G0W0@ωB97X-D3(BJ)//ωB97X-D3(BJ) gives gaseous W(NO) (name: nitrosyltungsten) (remark: not checked against measurements; a ground state's spin is unsure; spin-contaminated) a binding energy of occupied level 7 (counted from the highest, with levels of like energy grouped) of 15.3 eV, a binding energy of occupied level 8 (counted from the highest, with levels of like energy grouped) of 15.8 eV, a binding energy of occupied level 9 (counted from the highest, with levels of like energy grouped) of 20.4 eV, a binding energy of occupied level 10 (counted from the highest, with levels of like energy grouped) of 21.4 eV and a binding energy of occupied level 11 (counted from the highest, with levels of like energy grouped) of 33.5 eV.

G0W0@ωB97X-D3(BJ)//ωB97X-D3(BJ) gives gaseous Ir(iPr-amd) (name: (N,N'-diisopropylacetamidinato)iridium) (remark: not checked against measurements) a binding energy of occupied level 7 (counted from the highest, with levels of like energy grouped) of 11.5 eV, a binding energy of occupied level 8 (counted from the highest, with levels of like energy grouped) of 12.4 eV, a binding energy of occupied level 9 (counted from the highest, with levels of like energy grouped) of 12.5 eV, a binding energy of occupied level 10 (counted from the highest, with levels of like energy grouped) of 12.8 eV, a binding energy of occupied level 11 (counted from the highest, with levels of like energy grouped) of 13.1 eV and a binding energy of occupied level 12 (counted from the highest, with levels of like energy grouped) of 13.6 eV.

G0W0@ωB97X-D3(BJ)//ωB97X-D3(BJ) gives gaseous C3F3 (name: trifluoropropargyl radical) (remark: not checked against measurements) a binding energy of occupied level 7 (counted from the highest, with levels of like energy grouped) of 18.0 eV, a binding energy of occupied level 8 (counted from the highest, with levels of like energy grouped) of 18.5 eV, a binding energy of occupied level 9 (counted from the highest, with levels of like energy grouped) of 19.1 eV, a binding energy of occupied level 10 (counted from the highest, with levels of like energy grouped) of 20.3 eV, a binding energy of occupied level 11 (counted from the highest, with levels of like energy grouped) of 21.5 eV and a binding energy of occupied level 12 (counted from the highest, with levels of like energy grouped) of 23.6 eV.

G0W0@ωB97X-D3(BJ)//ωB97X-D3(BJ) predicts that gaseous GeH(NH2)2 (name: diamidohydridogermanium) (remark: not checked against measurements) has a binding energy of occupied level 7 (counted from the highest, with levels of like energy grouped) of 12.8 eV, a binding energy of occupied level 8 (counted from the highest, with levels of like energy grouped) of 13.4 eV, a binding energy of occupied level 9 (counted from the highest, with levels of like energy grouped) of 16.3 eV, a binding energy of occupied level 10 (counted from the highest, with levels of like energy grouped) of 16.7 eV, a binding energy of occupied level 11 (counted from the highest, with levels of like energy grouped) of 17.6 eV and a binding energy of occupied level 12 (counted from the highest, with levels of like energy grouped) of 26.2 eV.

G0W0@ωB97X-D3(BJ)//ωB97X-D3(BJ) gives gaseous Rh(CO)(CNMe) (name: carbonyl(methyl isocyanide)rhodium) (remark: not checked against measurements) a binding energy of occupied level 7 (counted from the highest, with levels of like energy grouped) of 9.0 eV, a binding energy of occupied level 8 (counted from the highest, with levels of like energy grouped) of 13.1 eV, a binding energy of occupied level 9 (counted from the highest, with levels of like energy grouped) of 13.3 eV, a binding energy of occupied level 10 (counted from the highest, with levels of like energy grouped) of 15.2 eV, a binding energy of occupied level 11 (counted from the highest, with levels of like energy grouped) of 15.5 eV and a binding energy of occupied level 12 (counted from the highest, with levels of like energy grouped) of 17.0 eV.

G0W0@ωB97X-D3(BJ)//ωB97X-D3(BJ) gives gaseous Mo(PH3) (name: (phosphine)molybdenum) (remark: not checked against measurements; a species has a lower, rearranged form) a binding energy of occupied level 7 (counted from the highest, with levels of like energy grouped) of 21.7 eV.

G0W0@ωB97X-D3(BJ)//ωB97X-D3(BJ) gives gaseous CoOF2 (name: difluorooxocobalt) (remark: not checked against measurements) a binding energy of occupied level 7 (counted from the highest, with levels of like energy grouped) of 14.2 eV, a binding energy of occupied level 8 (counted from the highest, with levels of like energy grouped) of 14.5 eV, a binding energy of occupied level 9 (counted from the highest, with levels of like energy grouped) of 14.9 eV, a binding energy of occupied level 10 (counted from the highest, with levels of like energy grouped) of 15.3 eV, a binding energy of occupied level 11 (counted from the highest, with levels of like energy grouped) of 15.7 eV and a binding energy of occupied level 12 (counted from the highest, with levels of like energy grouped) of 16.0 eV.

G0W0@ωB97X-D3(BJ)//ωB97X-D3(BJ) gives gaseous AsH2(NHMe) (name: (methylamino)arsine) a binding energy of occupied level 7 (counted from the highest, with levels of like energy grouped) of 16.1 eV and a binding energy of occupied level 8 (counted from the highest, with levels of like energy grouped) of 20.0 eV.

G0W0@ωB97X-D3(BJ)//ωB97X-D3(BJ) predicts that gaseous BH2(OH2) (name: aquadihydridoboron) (remark: not checked against measurements) has a binding energy of occupied level 7 (counted from the highest, with levels of like energy grouped) of 16.4 eV, a binding energy of occupied level 8 (counted from the highest, with levels of like energy grouped) of 19.2 eV, a binding energy of occupied level 9 (counted from the highest, with levels of like energy grouped) of 21.5 eV and a binding energy of occupied level 10 (counted from the highest, with levels of like energy grouped) of 35.2 eV.

G0W0@ωB97X-D3(BJ)//ωB97X-D3(BJ) predicts that gaseous Nb(NMe2)3 (name: tris(dimethylamido)niobium) (remark: not checked against measurements) has a binding energy of occupied level 7 (counted from the highest, with levels of like energy grouped) of 11.2 eV, a binding energy of occupied level 8 (counted from the highest, with levels of like energy grouped) of 12.7 eV, a binding energy of occupied level 9 (counted from the highest, with levels of like energy grouped) of 13.0 eV, a binding energy of occupied level 10 (counted from the highest, with levels of like energy grouped) of 13.5 eV, a binding energy of occupied level 11 (counted from the highest, with levels of like energy grouped) of 13.7 eV and a binding energy of occupied level 12 (counted from the highest, with levels of like energy grouped) of 14.7 eV.

G0W0@ωB97X-D3(BJ)//ωB97X-D3(BJ) predicts that gaseous Se(OH) (name: hydroxoselenium) (remark: not checked against measurements) has a binding energy of occupied level 7 (counted from the highest, with levels of like energy grouped) of 17.0 eV, a binding energy of occupied level 8 (counted from the highest, with levels of like energy grouped) of 17.3 eV, a binding energy of occupied level 9 (counted from the highest, with levels of like energy grouped) of 21.5 eV, a binding energy of occupied level 10 (counted from the highest, with levels of like energy grouped) of 22.4 eV and a binding energy of occupied level 11 (counted from the highest, with levels of like energy grouped) of 32.3 eV.

G0W0@ωB97X-D3(BJ)//ωB97X-D3(BJ) gives gaseous Ir(NMe2)3 (name: tris(dimethylamido)iridium) (remark: not checked against measurements) a binding energy of occupied level 7 (counted from the highest, with levels of like energy grouped) of 13.6 eV, a binding energy of occupied level 8 (counted from the highest, with levels of like energy grouped) of 14.9 eV, a binding energy of occupied level 9 (counted from the highest, with levels of like energy grouped) of 15.2 eV, a binding energy of occupied level 10 (counted from the highest, with levels of like energy grouped) of 15.5 eV, a binding energy of occupied level 11 (counted from the highest, with levels of like energy grouped) of 15.9 eV and a binding energy of occupied level 12 (counted from the highest, with levels of like energy grouped) of 19.9 eV.

G0W0@ωB97X-D3(BJ)//ωB97X-D3(BJ) gives gaseous HCOF (name: formyl fluoride) (remark: not checked against measurements) a binding energy of occupied level 7 (counted from the highest, with levels of like energy grouped) of 22.6 eV, a binding energy of occupied level 8 (counted from the highest, with levels of like energy grouped) of 34.1 eV and a binding energy of occupied level 9 (counted from the highest, with levels of like energy grouped) of 39.4 eV.

G0W0@ωB97X-D3(BJ)//ωB97X-D3(BJ) gives gaseous Mo(CO)2(PMe3) (name: dicarbonyl(trimethylphosphine)molybdenum) (remark: not checked against measurements) a binding energy of occupied level 7 (counted from the highest, with levels of like energy grouped) of 13.5 eV, a binding energy of occupied level 8 (counted from the highest, with levels of like energy grouped) of 13.8 eV, a binding energy of occupied level 9 (counted from the highest, with levels of like energy grouped) of 14.3 eV, a binding energy of occupied level 10 (counted from the highest, with levels of like energy grouped) of 14.3 eV, a binding energy of occupied level 11 (counted from the highest, with levels of like energy grouped) of 15.0 eV and a binding energy of occupied level 12 (counted from the highest, with levels of like energy grouped) of 15.4 eV.

G0W0@ωB97X-D3(BJ)//ωB97X-D3(BJ) gives gaseous OsCl (name: osmium monochloride) (remark: not checked against measurements) a binding energy of occupied level 7 (counted from the highest, with levels of like energy grouped) of 12.0 eV, a binding energy of occupied level 8 (counted from the highest, with levels of like energy grouped) of 12.9 eV, a binding energy of occupied level 9 (counted from the highest, with levels of like energy grouped) of 13.5 eV, a binding energy of occupied level 10 (counted from the highest, with levels of like energy grouped) of 13.9 eV and a binding energy of occupied level 11 (counted from the highest, with levels of like energy grouped) of 24.8 eV.

G0W0@ωB97X-D3(BJ)//ωB97X-D3(BJ) predicts that gaseous AuMe(N2) (name: (dinitrogen)(methyl)gold) (remark: not checked against measurements) has a binding energy of occupied level 7 (counted from the highest, with levels of like energy grouped) of 20.8 eV, a binding energy of occupied level 8 (counted from the highest, with levels of like energy grouped) of 21.6 eV and a binding energy of occupied level 9 (counted from the highest, with levels of like energy grouped) of 36.0 eV.